At the r²SCAN level, NaNbMo2Se3 (P21/m) shows a cell volume per atom of 22 Å³/atom.

At the r2SCAN+rVV10 level, tetragonal Fr2MgI4 (I4/mmm) shows a cell volume per atom of 46 Å³/atom.

At the r²SCAN level, tetragonal Li2EuSiSe4 (I-42m) shows a density ρ of 4.55 g/cm³ and a cohesive energy (E_coh) of 3.88 eV per atom.

According to r2SCAN+rVV10, Pd2RhTe2 (P-3m1) has a cell volume per atom of 20 Å³/atom.

According to PBE, cubic TaNiGa (F-43m) has a cell volume per atom of 16 Å³/atom.

According to PBE, orthorhombic Lu7Ru2Te2 (Imm2) has a cell volume per atom of 25 Å³/atom.

At the r²SCAN level, Sr2CaBN3 (P4/mmm) shows a magnetization M of 0.0 μ_B/atom.

At the an independent-particle absorption spectrum (r2SCAN+rVV10, shifted to HSE06's gap) level, orthorhombic LiAuS (Cmme) (gap: HSE06, wavelength: 589, thickness: 500) shows a theoretical absorption onset relative to the band gap of 0.80 eV, a polarization-dependent absorption edge shift of 0.38 eV, an abs. coeff. (589 nm) of 0.00 per μm, a maximum theoretical power conversion efficiency (PCE) of a solar absorber layer 500 nm thick of 4.7 %, a 589 nm refractive index of 2.68 and a birefringence at 589 nm of 0.431.